Calculated properties

Mg2SiO4 (space group P-3m1), +1% biaxial strain in the (0001) plane by r2SCAN => strain component in the direction normal to (0001) -0.360 %
trigonal HfZrPtS<sub>6</sub> (space group P3m1, no. 156), (0001) biaxial strain, ε = +2.25% by r2SCAN+D3(BJ) => strain component in the direction normal to (0001) -1.546 %
trigonal ZnAl<sub>2</sub>SnO<sub>6</sub> (space group P-3m1, no. 164), (0001) biaxial strain, ε = +1.6% by r2SCAN+D3(BJ) => strain component in the direction normal to (0001) -2.859 %
hexagonal Mo<sub>2</sub>P<sub>3</sub> (space group P-6m2, no. 187), (0001) biaxial strain, ε = +1.5% by r2SCAN => strain component in the direction normal to (0001) -0.805 %
KSrCO3F (space group P-6m2), -2% biaxial strain in the (0001) plane by r2SCAN => strain component in the direction normal to (0001) 0.721 %
rhombohedral ordered KBa<sub>0.5</sub>Sr<sub>0.5</sub>I<sub>3</sub> (space group R3, no. 146), (0001) biaxial strain, ε = -0.5% by r2SCAN => strain component in the direction normal to (0001) 0.701 %
GaAlB2N4 (space group R3m), +2% biaxial strain in the (0001) plane by r2SCAN => strain component in the direction normal to (0001) -0.591 %
trigonal K<sub>2</sub>CuIrH<sub>6</sub> (space group P-3m1, no. 164), (0001) biaxial strain, ε = -0.5% by HSE06 => strain component in the direction normal to (0001) -0.006 %
Al2BP2As (space group P3m1), +0.5% biaxial strain in the (0001) plane by r2SCAN => strain component in the direction normal to (0001) -0.212 %
rhombohedral Ga<sub>2</sub>NP (space group R3m, no. 160), (0001) biaxial strain, ε = -3% by r2SCAN => strain component in the direction normal to (0001) 1.474 %
rhombohedral Ga<sub>3</sub>AlN<sub>3</sub>P (space group R3m, no. 160), (0001) biaxial strain, ε = +1% by r2SCAN => strain component in the direction normal to (0001) -0.447 %
rhombohedral NaFeS<sub>3</sub> (space group R-3, no. 148), (0001) biaxial strain, ε = -1% by r2SCAN => strain component in the direction normal to (0001) 0.944 %
Y2CrN (space group R-3m), +1.5% biaxial strain in the (0001) plane by r2SCAN => strain component in the direction normal to (0001) -0.699 %
rhombohedral Zr<sub>3</sub>TaC<sub>2</sub>N<sub>2</sub> (space group R-3m, no. 166), (0001) biaxial strain, ε = -1.5% by r2SCAN => strain component in the direction normal to (0001) 1.051 %
trigonal InGa<sub>5</sub>Bi<sub>6</sub> (space group P3m1, no. 156), (0001) biaxial strain, ε = -1% by r2SCAN => strain component in the direction normal to (0001) 0.599 %
hexagonal ordered Si<sub>0.5</sub>Ge<sub>0.5</sub> (space group P-6m2, no. 187), (0001) biaxial strain, ε = +1% by r2SCAN => strain component in the direction normal to (0001) -0.244 %
Ba2 La1 O6 Ru1 (space group R-3, #148), +1.5% biaxial strain parallel to (0001) by HSE06 (remark: not the ground state) => strain component in the direction normal to (0001) -1.536 %
InS (space group R3m), -1.2% biaxial strain in the (0001) plane by r2SCAN+D3(BJ) => strain component in the direction normal to (0001) 0.894 %
rhombohedral ordered In<sub>0.2</sub>Ga<sub>0.8</sub>P<sub>0.2</sub>As<sub>0.8</sub> (space group R3m, no. 160), (0001) biaxial strain, ε = -0.75% by HSE06 => strain component in the direction normal to (0001) 0.341 %
trigonal BaSr<sub>2</sub>ZrAl<sub>2</sub>O<sub>9</sub> (space group P-3m1, no. 164), (0001) biaxial strain, ε = -1% by r2SCAN => strain component in the direction normal to (0001) 0.736 %
rhombohedral Zr<sub>3</sub>N<sub>4</sub> (space group R-3m, no. 166), (0001) biaxial strain, ε = +0.8% by r2SCAN => strain component in the direction normal to (0001) -0.737 %
rhombohedral TlInCl<sub>3</sub> (space group R3, no. 146), (0001) biaxial strain, ε = +1.5% by PBEsol => strain component in the direction normal to (0001) -3.167 %
BaPdZn2 (space group R-3m), +2.4% biaxial strain in the (0001) plane by r2SCAN => strain component in the direction normal to (0001) -1.357 %
rhombohedral ordered Mg<sub>0.5</sub>Hg<sub>0.5</sub>S (space group R-3m, no. 166), (0001) biaxial strain, ε = -0.5% by r2SCAN => strain component in the direction normal to (0001) 0.148 %
trigonal Hf<sub>2</sub>TiS<sub>2</sub>Se<sub>4</sub> (space group P3m1, no. 156), (0001) biaxial strain, ε = -1.5% by r2SCAN+D3(BJ) => strain component in the direction normal to (0001) 0.685 %
trigonal BaIrPdO<sub>6</sub> (space group P312, no. 149), (0001) biaxial strain, ε = -2.4% by r2SCAN => strain component in the direction normal to (0001) 2.715 %
rhombohedral SrCdAsI (space group R-3m, no. 166), (0001) biaxial strain, ε = -1% by r2SCAN+D3(BJ) => strain component in the direction normal to (0001) 0.707 %
hexagonal Ca<sub>3</sub>SeC<sub>3</sub> (space group P-6m2, no. 187), (0001) biaxial strain, ε = -1% by HSE06 => strain component in the direction normal to (0001) 0.285 %
rhombohedral ordered In<sub>0.6</sub>Al<sub>0.4</sub>P<sub>0.4</sub>Sb<sub>0.6</sub> (space group R3m, no. 160), (0001) biaxial strain, ε = +1.5% by r2SCAN => strain component in the direction normal to (0001) -0.795 %
CuPt-ordered InAlP2 (space group R3m), -1% biaxial strain in the (0001) plane by r2SCAN => strain component in the direction normal to (0001) 0.546 %
rhombohedral NaRb<sub>2</sub>TlF<sub>6</sub> (space group R-3, no. 148), (0001) biaxial strain, ε = -0.75% by r2SCAN => strain component in the direction normal to (0001) 0.767 %
GaAl2PSb2 (space group P3m1), +2.4% biaxial strain in the (0001) plane by r2SCAN => strain component in the direction normal to (0001) -1.140 %